Within PBEsol, the (111) surface of Zr3Al (Pm-3m) (7.6 Å film) is found to have a density of states N(E) averaged over approximately EF ± 0.2 eV of 1.808 states/eV per atom. Within PBEsol, a (10-10) film of AlSc2 (ca. 13 Å thick, outermost scandium exchanged for zirconium) is found to have a density of states N(E) averaged over approximately EF ± 0.2 eV of 1.286 states/eV per atom. a (110)-oriented Ga2CdPdSr surface (P4/nmm) (8.8 Å slab) was studied in PBE+rVV10L (remark: doubtful), where its density of states N(E) averaged over approximately EF ± 0.2 eV equals 0.451 states/eV per atom. A sheet of SnSiS2Te2 (Pm) (3 layers) was studied in LDA, where its density of states N(E) averaged over approximately EF ± 0.2 eV equals 0.399 states/eV per atom. a (100)-oriented MoWSi4 surface (C2/m) (7.8 Å slab) was studied in PBEsol, where its density of states N(E) averaged over approximately EF ± 0.2 eV equals 0.567 states/eV per atom. a (11-20)-oriented BiGaZnNi surface (P3m1) (8.1 Å slab) was studied in RPBE, where its density of states N(E) averaged over approximately EF ± 0.2 eV equals 0.474 states/eV per atom. a (100)-oriented orthorhombic palladium monosilicide surface (5.6 Å slab) was studied in PW91, where its density of states N(E) averaged over approximately EF ± 0.2 eV equals 0.493 states/eV per atom. a (010)-oriented NiPtGeSi surface (Pmc2_1) (18.0 Å slab) was studied in PBE, where its density of states N(E) averaged over approximately EF ± 0.2 eV equals 0.410 states/eV per atom. PtIrGeSi (P2_1/m) was studied in revPBE, where its density of states N(E) averaged over approximately EF ± 0.2 eV equals 0.151 states/eV per atom. a (001)-oriented Ti3Te4 surface (C2/m) (6.2 Å slab) was studied in PBE, where its density of states N(E) averaged over approximately EF ± 0.2 eV equals 0.916 states/eV per atom. Within BLYP, a (001)-oriented Pt3Li2B surface (P4_332) (10.1 Å slab) is found to have a density of states N(E) averaged over approximately EF ± 0.2 eV of 0.255 states/eV per atom. Within WC, a (110)-oriented surface of manganese (Mn) (Fm-3m) (16.1 Å slab) (remark: doubtful) is found to have a density of states N(E) averaged over approximately EF ± 0.2 eV of 1.491 states/eV per atom.